- rhombohedral SrCdF4 (strontium cadmium fluoride) (R-3m), (11-20) facet, 5.9 Å thin film: HSE06@PBE electron affinity 2.23 eV
- monoclinic Bi4Sb4S6TeSe5 (Pm): PET-OMat-S+D3(BJ) (machine-learned potential) formation energy -0.32 eV/atom
- trigonal Ga2InP2Sb (P3m1), v_Sb[0], simulation box of 24 atoms: WC density of states within about 0.4 eV of the Fermi level 0.223 states/eV per atom
- rhombohedral W3Re intermetallic (R-3m): EAM (force field) volume 15.1 Å³/atom
- Ti2NbCN2 (Amm2), neutral Nb vacancy (next to 2 C and 4 N), 24-atom cell: r2SCAN density of states within about 0.4 eV of the Fermi level 0.340 states/eV per atom
- MgZnO2 (Cmmm): PBE volume 12.8 Å³/atom
- CdZrNi2In (Cmmm): PBEsol formation energy -0.23 eV/atom
- orthorhombic ordered In0.5Al0.5P (Pmc21), (010) facet, 13.8 Å thin film: rVV10 ionization energy 5.41 eV
- orthorhombic HfWCo2Si2 (hafnium tungsten cobalt silicide) (Pmc21), (010) facet, 7.1 Å thin film: PBE surface energy 2.70 J/m2
- cubic PtSiS (P213): r2SCANh calculated widest gap near the Fermi level 2.041 eV, calculated gap between filled and empty levels 2.041 eV
- orthorhombic SnSi2Ge3 (Imm2): LAK (remark: doubtful: it includes the strain energy of another functional's geometry) formation energy 0.09 eV/atom
- orthorhombic RuZnB4 (ruthenium zinc boride) (Pmm2), (110) facet, 9.8 Å thin film: PBE mean distance to the nearest neighbour 1.827 Å, distance between the film's outermost nuclei 8.100 Å, shortest distance between two atoms 1.622 Å